CaNi2AsP in I4mm / DFT (r2SCAN) / reflectivity for light of wavelength 450 nm 46 % / reflectivity for light of wavelength 550 nm 49 % / reflectivity for light of wavelength 633 nm 44 % / reflectivity for light of wavelength 650 nm 44 %
TiPt4Al3 in Pmma, orthorhombic / DFT (r2SCAN) / shortest Pt–Al bond length 2.65 angstrom / shortest Ti–Pt bond length 2.70 angstrom
Rb2Cu3RhF12 in R-3m, rhombohedral / DFT (r2SCAN) / ΔH_f -2.14 eV per atom
BaAl4Te7 in Pc, monoclinic / r²SCAN + SOC / bandgap (r2SCAN, SOC included) 1.89 eV
Cs2Rb2RhO4 in C2/m, monoclinic / DFT (r2SCAN) / C44 12.5 GPa / C55 15.6 GPa / C66 5.7 GPa / C15 10.0 GPa / C25 3.9 GPa / C35 10.5 GPa
Sr4Zn3In in Pmm2, orthorhombic / DFT (r2SCAN) / Zn 3d electron count per atom (filled states) 10 / mean energy of the filled zinc 3d states measured from the Fermi level -7.25 eV / In 5s electron count per atom (filled states) 1.7 / mean energy of the filled indium 5s states measured from the Fermi level -5.24 eV / In 5p electron count per atom (filled states) 3.4 / mean energy of the filled indium 5p states measured from the Fermi level -1.32 eV
WPd4Au in Pmmm, orthorhombic / DFT (r2SCAN) / bandgap calculated with spin–orbit coupling (SOC) 0.00 eV
KNa2FeO3 in Pnma, orthorhombic / r²SCAN+U / mean Bader atomic volume of potassium 19.5 Å^3 / mean Bader atomic volume of sodium 8.8 Å^3 / mean Bader atomic volume of iron 9.9 Å^3 / mean Bader atomic volume of oxygen 18.7 Å^3
MnFeSi2 in P4/mmm, tetragonal / DFT (r2SCAN) / shortest Fe–Si bond length 2.38 angstrom / shortest Mn–Si bond length 2.38 angstrom
YVCo2Sb2 in Pmn21, orthorhombic / r²SCAN shifted to the HSE06 gap / calculated absorption edge offset above E_g 0.15 eV / energy at which direct absorption first reaches 10 per micrometre 1.70 eV / α at 589 nm (direct transitions only) 60 per μm / ideal PCE at 0.5 μm absorber thickness (direct transitions only) 28.9 %
CdUF6 in Fm-3m / r²SCAN+U / opposite-spin valence band edge below the VBM 3.33 eV / absolute difference between majority- and minority-spin CBM energies 0.82 eV
NbV2Ru in P4/mmm, tetragonal / DFT (r2SCAN) / worst-axis ρ_0λ 10.0 ×10⁻¹⁶ Ω m²
Au8InSb4 in P-1, triclinic / DFT (r2SCAN) / density of states at the Fermi energy 0.36 per eV per atom
Ba2In15Sn2 in R-3m, rhombohedral / DFT (r2SCAN) / avg. Bader charge (Ba) 1.27 e / avg. Bader charge (In) -0.14 e / avg. Bader charge (Sn) -0.20 e
K2Ge3Br8 in C2/m / r²SCAN+rVV10 / formation energy relative to the convex hull 41 meV atom⁻¹ / cohesive energy 2.97 eV per atom / crystal density 3.60 g/cm3
TiV5Au2 in P-4m2, tetragonal / DFT (r2SCAN) / avg. Bader charge (Ti) 1.16 e / avg. Bader charge (V) 0.61 e / avg. Bader charge (Au) -2.11 e